First-principles data

When the (110) surface of IrNi$_3$ (space group P4/mmm) (slab thickness = 11.0 Å) is calculated with HSE06, the calculated bandgap energy is 0.00 eV.
When the (10-10) surface of Zr3Ir2AuAl3 (space group P-62m) (12.6 Å film) is calculated with r2SCAN, the density of states within about 0.2 eV of the Fermi energy is 0.523 states/eV per atom.
We ran SevenNet-l3i5 (machine-learned potential) on Hf$_2$TaMoSi$_2$ (space group Pmc2$_1$) and found that its heat of formation is -0.73 eV/atom.
When lithium substituting for gallium (Li$_{\mathrm{Ga}}$) in Ti$_2$ZnGa (space group P4/mmm) (site fraction 1/8) is calculated with HSE06, the density of states within about 0.4 eV of the Fermi energy is 0.641 states/eV per atom.
When Cs$_2$RbAg$_3$As$_2$ (space group R$\bar{3}$m) is calculated with LDA, the energy relative to the composition-weighted average of Cs$_3$Ag$_3$As$_2$ and Rb$_3$Ag$_3$As$_2$ in their R$\bar{3}$m forms is 24.37 meV per atom.
When the (001) surface of MoCoGe (space group Pnma) (slab thickness = 6.9 Å) is calculated with PBEsol, the electron work function is 4.40 eV.
When the (001) surface of Nb$_8$Pd (space group Fmmm) (slab thickness = 13.7 Å) is calculated with HSE06, the calculated bandgap energy is 0.00 eV.
When chlorine substituting for selenium (Cl$_{\mathrm{Se}}$) in TiSn$_3$S$_6$Se$_2$ (space group R$\bar{3}$m) (site fraction 1/4) is calculated with vdW-DF2 (remark: doubtful: it includes the strain energy of another functional's geometry), the substitution energy E$_{sub}$ is -1.48 eV.
When Sc$_2$GeO$_5$ (space group C2/c) is calculated with r2SCAN, the Voigt–Reuss–Hill shear modulus is 67.49 GPa, the E$_{VRH}$ is 176.6 GPa, the ν (Hill average) is 0.309, the polycrystalline longitudinal sound velocity is 7.839 km/s, the isotropic aggregate V$_S$ is 4.125 km/s and the Debye temperature from elastic wave velocities is 588.7 K.
When Nb$_8$Sn (space group I4/mmm) is calculated with r2SCAN, the heat of formation is -0.05 eV/atom.
We ran r2SCAN on the neutral silicon self-interstitial (Si$_{\mathrm{i}}$) in ordered Ge$_{0.6}$Si$_{0.4}$ (space group I$\bar{4}$m2) (supercell of 30 atoms, under silicon-rich conditions) (remark: doubtful) and found that its formation energy is 4.40 eV.
We ran HSE12s on TaRuCu (space group I4mm) and found that its density of states within about 0.4 eV of the Fermi energy is 0.359 states/eV per atom.